formula; symmetry; system; experiment; functional; result
YNb3C3; C2/m; -; -; r2SCAN; "crystallographic density Dx 6.84 g/cc; E_compound − E_competing phases 32 meV/atom; atomisation energy per atom 7.22 eV/atom; density of states at the Fermi energy 0.34 per eV per atom"
CuCr2S4; Fd-3m; -; -; r2SCAN; "crystallographic density Dx 4.13 g/cc; E_compound − E_competing phases -61 meV/atom; atomisation energy per atom 4.13 eV/atom; density of states at the Fermi energy 0.28 per eV per atom"
CaCoCrWSe6; P3m1; -; -; r2SCAN; "crystallographic density Dx 6.31 g/cc; E_compound − E_competing phases 199 meV/atom; atomisation energy per atom 4.09 eV/atom"
SrBi2NiSe5; Pnma; -; -; r2SCAN; "crystallographic density Dx 6.73 g/cc; E_compound − E_competing phases 58 meV/atom; atomisation energy per atom 3.42 eV/atom"
Bi2Sn2Te5; P-3m1; -; -; r2SCAN+rVV10; "crystallographic density Dx 7.00 g/cc; E_compound − E_competing phases 25 meV/atom; atomisation energy per atom 2.95 eV/atom; density of states at the Fermi energy 0.04 per eV per atom"
Sr2YCoO5; Pnma; -; -; r2SCAN+U; "crystallographic density Dx 4.86 g/cc; E_compound − E_competing phases 53 meV/atom"
CoScZrO5; P-1; -; -; r2SCAN+U; "crystallographic density Dx 5.35 g/cc; E_compound − E_competing phases 29 meV/atom"
NdAlBi2; C222_1; -; -; r2SCAN+rVV10; "crystallographic density Dx 8.54 g/cc; E_compound − E_competing phases 41 meV/atom; density of states at the Fermi energy 0.23 per eV per atom"
ScZn2Ga; Cmcm; -; -; r2SCAN; "crystallographic density Dx 6.15 g/cc; E_compound − E_competing phases 50 meV/atom; atomisation energy per atom 2.88 eV/atom; density of states at the Fermi energy 0.40 per eV per atom"
Sr2CoRuO6; C2/m; -; -; r2SCAN+U; "crystallographic density Dx 5.98 g/cc; E_compound − E_competing phases -4 meV/atom"
NbVS3; P-1; -; -; r2SCAN+rVV10; "crystallographic density Dx 4.60 g/cc; E_compound − E_competing phases 29 meV/atom; atomisation energy per atom 5.53 eV/atom; density of states at the Fermi energy 0.18 per eV per atom"
SrAuSnF7; Pc; -; -; r2SCAN; "crystallographic density Dx 5.91 g/cc; E_compound − E_competing phases 45 meV/atom; atomisation energy per atom 4.24 eV/atom"
SrCaFe(PO4)2; P-1; -; -; r2SCAN+U; "crystallographic density Dx 3.76 g/cc; E_compound − E_competing phases 15 meV/atom"
ZnNbF6; P2_1; -; -; r2SCAN; "crystallographic density Dx 4.43 g/cc; E_compound − E_competing phases 70 meV/atom; atomisation energy per atom 4.59 eV/atom"
Ti2MoAl; Fm-3m; -; -; r2SCAN; "crystallographic density Dx 5.72 g/cc; atomisation energy per atom 5.00 eV/atom; density of states at the Fermi energy 0.736 per eV per atom"
Ti3MoN5; C2/m; -; -; r2SCAN; "crystallographic density Dx 5.61 g/cc; atomisation energy per atom 6.32 eV/atom; density of states at the Fermi energy 0.21 per eV per atom"
Ge2TaO6; P-31m; -; -; r2SCAN; "crystallographic density Dx 7.69 g/cc; E_compound − E_competing phases 174 meV/atom; atomisation energy per atom 5.73 eV/atom; density of states at the Fermi energy 0.26 per eV per atom"
flinkite (Mn3(AsO4)(OH)4); -; -; density 3.87 g/cm³ (flinkite, single crystal, measured specific gravity); r2SCAN+U; "crystallographic density Dx 3.69 g/cc; E_compound − E_competing phases -8 meV/atom"
Sc3Si4Bi3; P4/mmm; -; -; r2SCAN+rVV10; "crystallographic density Dx 6.64 g/cc; E_compound − E_competing phases 251 meV/atom; atomisation energy per atom 4.24 eV/atom; density of states at the Fermi energy 0.45 per eV per atom"
Zr2W3B3; C2/m; NSP calculation; -; r2SCAN; "crystallographic density Dx 12.06 g/cc; atomisation energy per atom 7.28 eV/atom; density of states at the Fermi energy 0.304 per eV per atom"
MoRh2Cu; P4/mmm; -; -; r2SCAN; "crystallographic density Dx 11.12 g/cc; atomisation energy per atom 5.11 eV/atom; density of states at the Fermi energy 0.792 per eV per atom"
lammerite (Cu3(AsO4)2); P21/c; -; density 5.16 g/cm³ (monoclinic); r2SCAN+U; "crystallographic density Dx 5.34 g/cc; E_compound − E_competing phases 18 meV/atom"
Ga2RuO6; P2_1/c; -; -; r2SCAN; "crystallographic density Dx 5.62 g/cc; E_compound − E_competing phases 62 meV/atom; atomisation energy per atom 4.72 eV/atom"
V3Cr5Ag2; P4mm; -; -; r2SCAN; "crystallographic density Dx 7.39 g/cc; E_compound − E_competing phases 111 meV/atom; atomisation energy per atom 3.61 eV/atom; density of states at the Fermi energy 0.36 per eV per atom"
ZrSeS2; P21/m; -; -; r2SCAN+rVV10; "crystallographic density Dx 4.37 g/cc; E_compound − E_competing phases 54 meV/atom; atomisation energy per atom 5.04 eV/atom"
Ca3CSe; R3c; -; -; r2SCAN; "crystallographic density Dx 2.87 g/cc; atomisation energy per atom 4.04 eV/atom"
HfMo2O5; Pc; -; -; r2SCAN; "crystallographic density Dx 8.13 g/cc; E_compound − E_competing phases 104 meV/atom; atomisation energy per atom 6.49 eV/atom; density of states at the Fermi energy 0.15 per eV per atom"
Sc4ZrN2; P3m1; -; -; r2SCAN; "crystallographic density Dx 4.23 g/cc; E_compound − E_competing phases 27 meV/atom; atomisation energy per atom 5.72 eV/atom; density of states at the Fermi energy 0.46 per eV per atom"
MgZr2SnO6; R3; -; -; r2SCAN+rVV10; "crystallographic density Dx 5.50 g/cc; E_compound − E_competing phases 199 meV/atom; atomisation energy per atom 6.41 eV/atom"
Sr2CoPdAs2; P-6m2; -; -; PBEsol; "crystallographic density Dx 6.13 g/cc; E_compound − E_competing phases 120 meV/atom; density of states at the Fermi energy 0.73 per eV per atom"
MgFeAg2; Pmma; -; -; r2SCAN; "crystallographic density Dx 7.56 g/cc; E_compound − E_competing phases 76 meV/atom; density of states at the Fermi energy 0.45 per eV per atom"
In7Si; R3m; -; -; r2SCAN; "crystallographic density Dx 6.84 g/cc; atomisation energy per atom 2.53 eV/atom; density of states at the Fermi energy 0.46 per eV per atom"